Formula, Method, Remark, Result
tantalum nitride (101̄1) [P6̄2m] on tetragonal tin monoxide (001), r2SCAN+rVV10, this method failed a lab check: work of separation, ideal work of separation (W_sep) 0.947 J/m2
tetragonal silver indium telluride (110) on cubic cadmium telluride (110), r2SCAN+rVV10, -, ideal work of separation (W_sep) 0.735 J/m2; shortest distance across the interface 2.76 Å; interface dipole potential step ΔV 0.0925 eV
zirconium disulfide monolayer on an arsenic(0001) electrode, r2SCAN+rVV10, -, unrelaxed work of separation W_sep 0.387 J/m2; interlayer distance 2.80 Å; work function Φ of the contact 4.29 eV; sheet-induced vacuum level shift 1.00 eV
Cd0.0625Mg0.9375S0.125Te0.875/CdS0.375Te0.625 on CdTe(001), HSE06 + spin-orbit coupling, -, conduction band offset of CdS₀.₃₇₅Te₀.₆₂₅ with respect to Cd₀.₀₆₂₅Mg₀.₉₃₇₅S₀.₁₂₅Te₀.₈₇₅ -1.13 eV; valence band offset of Cd₀.₀₆₂₅Mg₀.₉₃₇₅S₀.₁₂₅Te₀.₈₇₅ with respect to CdS₀.₃₇₅Te₀.₆₂₅ -0.353 eV; calculated band gap of Cd₀.₀₆₂₅Mg₀.₉₃₇₅S₀.₁₂₅Te₀.₈₇₅ 2.58 eV; calculated band gap of CdS₀.₃₇₅Te₀.₆₂₅ 1.09 eV